{"compound": "Al(NMe2)3 adsorbed on bare Si(100), with buckled dimers (p(2×2))", "system": "molecularly adsorbed at 0.85 per nm²", "method": "ωB97M-V//r²SCAN+rVV10", "remark": "the same calculation in r2SCAN+rVV10 missed its lab check; counts from the monomer, though the vapour can be largely dimers", "energy of adsorption, negative when adsorption is favorable [eV]": -4.22}
{"compound": "AlMe2Cl adsorbed on hydroxylated bixbyite In2O3(111), with 3.4 bridging OH per nm²", "system": "molecularly adsorbed at 0.56 per nm²", "method": "HSE06-D3//r²SCAN+rVV10", "remark": "not checked against measurements; counts from the monomer, though the vapour can be largely dimers; at best metastable, as a reacted form is lower in r2SCAN+rVV10", "energy of adsorption, negative when adsorption is favorable [eV]": -2.82}
{"compound": "NH3 on clean Cu2O(111)", "system": "molecularly adsorbed at 0.81 per nm²", "method": "ωB97M-V//r²SCAN+rVV10", "energy of adsorption, negative when adsorption is favorable [eV]": -1.79}
{"compound": "H-precovered Ru(0001) (7.9 H per nm²) with adsorbed RuO4", "system": "lateral cell area: 1.02 nm²", "method": "rev-vdW-DF2", "remark": "this method missed its lab check on clean surfaces; an adsorbed state may be short-lived; it may split as it lands", "Ead (negative = bound) [eV]": -4.29}
{"compound": "EtCOOH adsorbed on bare Ge(100), with buckled dimers (p(2×2))", "system": "molecularly adsorbed at 0.78 per nm²", "method": "r²SCAN+rVV10", "remark": "this method missed its lab check", "energy of adsorption, negative when adsorption is favorable [eV]": -1.06}
{"compound": "AlCl3 adsorbed on bare Cu(111)", "system": "coverage 1.14 per nm², intact", "method": "rev-vdW-DF2", "remark": "the same calculation in r2SCAN+rVV10 missed its lab check; counts from the monomer, though the vapour can be largely dimers", "energy of adsorption, negative when adsorption is favorable [eV]": -1.29}
{"compound": "cyclo-CH2CH2CH2CH2CH2CH2 adsorbed on Mo(110)", "method": "optB88-vdW//rev-vdW-DF2", "remark": "the same calculation in rev-vdW-DF2 missed its lab check", "Ead (negative = bound) [eV]": -0.72, "E_form using CH4 gas and H2 gas as references [eV]": 3.11}
{"compound": "HfBr4 adsorbed on bare β-Mo2N(001)", "system": "coverage 0.69 per nm², intact", "method": "r²SCAN+rVV10", "remark": "this method missed its lab check; the surface is metastable, as it has a lower form", "energy of adsorption, negative when adsorption is favorable [eV]": -4.35}
{"compound": "MeOH adsorbed on α-cristobalite SiO2(101) with 4.9 single silanols per nm²", "system": "coverage 0.61 per nm², intact", "method": "RPA+rSE@PBEsol//r²SCAN+rVV10", "remark": "the same calculation in CCSD(T)-corrected RPA+rSE missed its lab check", "energy of adsorption, negative when adsorption is favorable [eV]": -0.79}
{"compound": "SiH3(NEt2) adsorbed on β-Si3N4(0001) with 6.0 NH2 and 6.0 NH per nm²", "system": "molecularly adsorbed at 0.67 per nm²", "method": "RPBE-D3//r²SCAN+rVV10", "remark": "not checked against measurements", "energy of adsorption, negative when adsorption is favorable [eV]": -0.54}
{"compound": "WOF4 adsorbate on the silicon-terminated (112) face of tetragonal-phase WSi2", "method": "RPBE//rev-vdW-DF2", "remark": "the same calculation in rev-vdW-DF2 missed its lab check", "Ead (negative = bound) [eV]": -0.02, "energy of formation from W(s), HF(g), H2O(g) and H2(g) [eV]": -2.09}
{"compound": "TiN(111) with 1 ML NH on the next N sites and adsorbed HI", "system": "molecularly adsorbed at 1.08 per nm²", "method": "rev-vdW-DF2", "remark": "not checked against measurements; an idealized termination; at best metastable, as a reacted form is lower in r2SCAN+rVV10", "energy of adsorption, negative when adsorption is favorable [eV]": -0.31}
{"compound": "MoF6 adsorbed on bare C54-TiSi2(001)", "system": "coverage 0.64 per nm², intact", "method": "optB88-vdW", "remark": "not checked against measurements; partly dissociated, with a bond stretched by over 18%; the thin slab distorts; the surface is metastable, as it has a lower form; at best metastable, as a reacted form is lower in r2SCAN+rVV10; a bond of the surface opens", "energy of adsorption, negative when adsorption is favorable [eV]": -3.75}
{"compound": "hydroxylated monoclinic ZrO2(-111) (4.5 bridging OH per nm²) with adsorbed CF4", "system": "molecularly adsorbed at 0.75 per nm²", "method": "r²SCAN+rVV10", "remark": "not checked against measurements", "energy of adsorption, negative when adsorption is favorable [eV]": -0.38}
{"compound": "MeOH adsorbed on diamond(100)-(2×1), with one H on each dimer atom", "system": "coverage 0.99 per nm², intact", "method": "HSE06-D3//r²SCAN+rVV10", "remark": "not checked against measurements", "energy of adsorption, negative when adsorption is favorable [eV]": -0.20}
{"compound": "Hf(NEt2)4 adsorbed on amorphous Al2O3 with 7.2 OH per nm²", "system": "molecularly adsorbed at 0.45 per nm²", "method": "r²SCAN+rVV10", "remark": "not checked against measurements; one small patch, and a learned potential made the glass; the surface is metastable, as it has a lower form; at best metastable, as a reacted form is lower in r2SCAN+rVV10", "energy of adsorption, negative when adsorption is favorable [eV]": -1.46}
{"compound": "Al(N(CH3)2)2(CH3COCHCOCH3) surface species on the Al/Co-terminated (110) facet of CoAl", "system": "acac: acetylacetonate", "method": "rev-vdW-DF2", "remark": "this method missed its lab check", "Ead (negative = bound) [eV]": -2.59, "formation energy relative to Al(s), CH4(g), H2O(g), NH3(g) and H2(g) [eV]": 4.21}
{"compound": "SiHMe3 adsorbed on bare monoclinic HfO2(-111)", "system": "molecularly adsorbed at 0.76 per nm²", "method": "RPBE-D3//r²SCAN+rVV10", "remark": "not checked against measurements", "energy of adsorption, negative when adsorption is favorable [eV]": -0.79}
{"compound": "CoF2 adsorbate on Co(0001)", "method": "RPBE//rev-vdW-DF2", "remark": "the same calculation in rev-vdW-DF2 missed its lab check", "Ead (negative = bound) [eV]": -1.71, "formation energy with Co(s), HF(g) and H2(g) as reference states [eV]": 0.18}
{"compound": "C-precovered Rh(111) (4.0 C per nm²) with adsorbed C2H2", "system": "lateral cell area: 1.01 nm²", "method": "rev-vdW-DF2", "remark": "this method missed its lab check on clean surfaces", "Ead (negative = bound) [eV]": -2.54, "adsorption energy penalty vs. the clean surface (positive = weaker binding) [eV]": 0.32}
{"compound": "Hf(MeCp)2Me(OMe) adsorbed on amorphous Si2N2O with 1.7 NH2, 3.4 OH and 3.4 NH per nm²", "system": "coverage 0.85 per nm², intact", "method": "RPBE-D3//r²SCAN+rVV10", "remark": "not checked against measurements; one small patch, and a learned potential made the glass; the surface is metastable, as it has a lower form", "energy of adsorption, negative when adsorption is favorable [eV]": -1.10}
{"compound": "NiCp2 adsorbed on a free monolayer of MoS2", "system": "coverage 0.72 per nm², intact", "method": "RPBE-D3//r²SCAN+rVV10", "remark": "not checked against measurements", "energy of adsorption, negative when adsorption is favorable [eV]": -0.53}
{"compound": "HCl on Al-terminated Al3Ta(110)", "method": "optB88-vdW//rev-vdW-DF2", "remark": "the same calculation in rev-vdW-DF2 missed its lab check", "Ead (negative = bound) [eV]": -0.30}
{"compound": "HfCp(NMe2)3 adsorbed on bare W(110)", "system": "molecularly adsorbed at 0.88 per nm²", "method": "vdW-DF2", "remark": "the same calculation in r2SCAN+rVV10 missed its lab check", "energy of adsorption, negative when adsorption is favorable [eV]": -1.30}
{"compound": "AlMe2Cl adsorbed on hydroxylated wurtzite ZnO(10-10), with 3.0 terminal OH, 3.0 bridging OH and 3.0 H2O per nm²", "system": "coverage 0.75 per nm², intact", "method": "HSE06-D3//r²SCAN+rVV10", "remark": "not checked against measurements; counts from the monomer, though the vapour can be largely dimers; a bond of the surface opens", "energy of adsorption, negative when adsorption is favorable [eV]": -2.08}
{"compound": "TiCl4 adsorbed on GaN(0001), with three F for every four top Ga atoms", "system": "coverage 0.95 per nm², intact", "method": "ωB97M-V//r²SCAN+rVV10", "remark": "not checked against measurements; partly dissociated, with a bond stretched by over 18%; the slab has an unscreened polarization field; a bond of the surface opens", "energy of adsorption, negative when adsorption is favorable [eV]": -2.37}
{"compound": "iPrOH adsorbed on hydroxylated anatase TiO2(001), with 4.7 terminal OH per nm²", "system": "molecularly adsorbed at 0.78 per nm²", "method": "HSE06-D3//r²SCAN+rVV10", "remark": "not checked against measurements; the real surface's reconstruction is left out", "energy of adsorption, negative when adsorption is favorable [eV]": -0.92}
{"compound": "SiH4/Re(0001), clean surface", "system": "molecularly adsorbed at 0.95 per nm²", "method": "rev-vdW-DF2", "remark": "the same calculation in r2SCAN+rVV10 missed its lab check; partly dissociated, with a bond stretched by over 18%", "energy of adsorption, negative when adsorption is favorable [eV]": -2.66}
{"compound": "HF on 2×1-reconstructed Si0.5Ge0.5(100) with both atoms of each dimer capped by one H", "system": "molecularly adsorbed at 0.82 per nm²", "method": "rev-vdW-DF2//r²SCAN+rVV10", "remark": "not checked against measurements; one random arrangement of the alloy", "energy of adsorption, negative when adsorption is favorable [eV]": -0.20}
{"compound": "H2 surface species on NiSi(010) with Ni and Si in the outermost layer (axis lengths b < a < c)", "method": "RPBE//rev-vdW-DF2", "remark": "the same calculation in rev-vdW-DF2 missed its lab check", "Ead (negative = bound) [eV]": 0.11}
{"compound": "AlHCl2 on the mixed aluminum/nickel-terminated NiAl (110) surface", "method": "rev-vdW-DF2", "remark": "this method missed its lab check", "Ead (negative = bound) [eV]": -1.92, "formation energy with Al(s), HCl(g) and H2(g) as reference states [eV]": -3.58}
{"compound": "CH3F on Si-terminated NbSi2(10-12)", "method": "optB88-vdW//rev-vdW-DF2", "remark": "the same calculation in rev-vdW-DF2 missed its lab check", "Ead (negative = bound) [eV]": -0.26, "formation energy referenced to gas-phase CH4, HF and H2 [eV]": 0.81}